Computed values

compound; space group; case; functional; remark; result; experimental value
YRhPdZn; F-43m; (110) surface, 6.8 Å film; optB86b-vdW; doubtful; electronic DOS in a window of about ±0.2 eV centered on the Fermi energy 0.513 states/eV per atom; -
(10-10)-oriented intermetallic MgY2Rh3 surface; No. 164; 4.0 Å thick; rev-vdW-DF2; doubtful; electronic DOS in a window of about ±0.2 eV centered on the Fermi energy 0.564 states/eV per atom; -
intermetallic La2Ag3Cu2; No. 12; point defect Pb_Ag (11-fold site), 1 in every 12 substituted; HSE06; -; ΔE_sub -0.38 eV; -
C8Si5Ta3; No. 6; point defect V_Ta^{×} (site 2 of 3), relative to the pure elements, supercell of 32 atoms; r2SCAN; -; ΔE_f 2.04 eV; -
CuNb2O6; P-1; (100) surface, 10.9 Å film; HSE06; not the ground state; CBM depth below vacuum 4.20 eV; -
ordered Cd0.2Hg0.8Se0.6S0.4; No. 1; -; BEEF-vdW; -; ΔH_f -0.18 eV atom⁻¹; -
ordered Mg0.5Zn1.5Ga; No. 71; point defect In_Mg, 1 in every 6 substituted; HSE06; -; ΔE_sub 0.92 eV; -
ordered MgAs0.5Sb1.5; No. 36; -; r2SCAN; -; "absorption edge at α = 10 μm⁻¹ 0.860 eV; reflectivity R(λ = 589 nm) 30.65 %; n at 589 nm 3.177; extinction coefficient at 589 nm 0.936; n at 193 nm 1.353; extinction coefficient at 193 nm 2.250"; -
zinc-blende AlAs; F-43m; -; TPSS; -; ΔH_f -0.49 eV atom⁻¹; formation enthalpy = -116.3 kJ/mol (298.15 K)
ordered Cd0.6Zn0.4Te0.8Se0.2; No. 8; -; Stillinger-Weber (force field); -; cell volume per atom 30.3 A^3/atom; -
intermetallic Pt5Pd; No. 123; point defect Fe_Pd, 1 in every 4 substituted; PBEsol; doubtful; ΔE_sub -0.54 eV; -
ZrTiAg; Cm; -; vdW-DF-C09; -; electronic DOS in a window of about ±0.4 eV centered on the Fermi energy 0.886 states/eV per atom; -
titanium iridium germanide TiIrGe; No. 62; (010)-oriented surface, 7.9 Å thick; HSE06; doubtful: it includes the strain energy of another functional's geometry; surface energy σ 2.00 J m⁻²; -
(101)-oriented AsSTh surface; No. 129; 10.7 Å thick; SG4; -; vacuum work function 3.90 eV; -
AlAsCa2Ge; No. 2; point defect Si_As, 1 in every 6 substituted; LDA; doubtful: it includes the strain energy of another functional's geometry; ΔE_sub 2.40 eV; -
Bi2O9Si3; No. 176; -; r2SCAN+D4; -; ΔH_f -2.49 eV atom⁻¹; -
ordered Ba0.5Sr0.5Al2O4; No. 162; -; DD-r2SCANH; -; "computed width of the largest electronic gap close to E_F 8.162 eV; computed electronic gap between occupied and empty levels 8.162 eV"; -
intermetallic Mg4In3; No. 71; -; MACE-MPA-0 (machine-learned potential); -; "isotropic shear modulus μ (Hill approximation) 11.93 GPa; Young's modulus (Voigt–Reuss–Hill average) 32.35 GPa; polycrystalline Poisson's ratio ν (Hill average) 0.355; aggregate compressional wave velocity V_P 3.450 km/s; speed of sound (shear waves, polycrystal) 1.636 km/s; elastic Debye temperature θ_D 191.3 K"; -
Sc2CoGa; Fm-3m; neutral Co vacancy, 32-atom cell; HSEsol; not the ground state; "electronic DOS in a window of about ±0.4 eV centered on the Fermi energy 0.372 states/eV per atom; spin polarization ratio near the Fermi energy 5.37 %; cell spin magnetic moment 9.06 Bohr magnetons; maximum spin magnetic moment on a single atom 1.894 Bohr magnetons"; -
ordered Mg0.4Cd0.2Zn0.4Se; No. 44; -; r2SCAN+D3(BJ); -; computed E_gap 1.93 eV; -
lanthanum silver silicide La2AgSi2; No. 12; -; PET-OMAD-S (machine-learned potential); without LO-TO splitting; highest phonon wavenumber at q = 0 (without LO–TO splitting) 381 cm^-1; -
palladium nickel indium antimonide PdNi2InSb; No. 156; (11-20)-oriented surface, 8.4 Å thick; HSE06; -; computed E_gap 0.00 eV; -
manganese boride MnB4; No. 58; -; HSE06; -; computed E_gap 0.00 eV; -
intermetallic NbMoPt14; No. 123; point defect V_Pt^{×} (site 5 of 5), 32 atoms per supercell; r2SCAN; -; electronic DOS in a window of about ±0.4 eV centered on the Fermi energy 0.822 states/eV per atom; -
(010)-oriented intermetallic CaMgNi2In4 surface; No. 38; 6.3 Å thick; PBEsol; -; electronic DOS in a window of about ±0.2 eV centered on the Fermi energy 0.601 states/eV per atom; -
(11-20)-oriented double perovskite CoFeLa2O6 surface; No. 148; 5.4 Å thick; PBEsol; -; surface energy σ 1.01 J m⁻²; -
CsCdZn3As3; Pmm2; -; TM; -; computed electronic gap between occupied and empty levels 0.095 eV; -
MoBiF6; R-3; -; HSE06; doubtful: it includes the strain energy of another functional's geometry; ΔH_f -2.47 eV atom⁻¹; -
ordered GeS0.5Se0.5; No. 14; 2D sheet, 1L nanosheet; r2SCAN+rVV10; doubtful: it relaxed to a cell whose proportions differ from the given one's by over 8%; energy of cleavage 0.47 J m⁻²; -
marcasite-type NiSe2; Pnnm; (100) surface, 12.1 Å film; r2SCAN; -; electronic DOS in a window of about ±0.2 eV centered on the Fermi energy 0.709 states/eV per atom; -
intermetallic Ti3Cu2Al; No. 123; point defect Ag_Cu, 1 in every 8 substituted; PBEsol; -; ΔE_sub 0.41 eV; -
ordered Cd0.4Zn0.6Se0.4Te0.6; No. 8; -; PET-OMat-S (machine-learned potential); -; bulk modulus 43 GPa; -